Be₂Sn₂As₃P (C2) by r2SCANh => volume 21.5 Å³ per atom
CdGaSbTe (R3m) by r2SCAN+rVV10 => net moment 0.00 μB per atom
titanium niobium carbide TiNb₅C₆ (C2/m) by DFT-PBEsol => volume 10.8 Å³ per atom
MoAlGe (P3212) by DFT-r2SCAN => density 7.26 g/cm³, energy above competing phases -12 meV/atom, cohesive energy 4.63 eV/atom, states at Fermi level 0.65 per eV per atom
thallium lead selenide TlPb₃Se₄ (Cmmm) by r2SCAN+rVV10 => density 8.32 g/cm³, energy above competing phases 25 meV/atom, cohesive energy 3.38 eV/atom, states at Fermi level 0.39 per eV per atom
Ca3Ti2O7 (Cmc21), La on Ca's site by the study of a defect in HSE06 (in r2SCAN's lattice) => defect's donor level by HSE06, below the conduction-band bottom 0.06 eV, defect's deepest level by HSE06, from the nearer band edge 0.06 eV
PrNiSi2 (Cmcm), (131) surface, no spin by DFT-r2SCAN => surface energy 1.37 J/m²
ZrOTe (P4/nmm) by G0W0@r2SCAN => computed band gap by G0W0 1.51 eV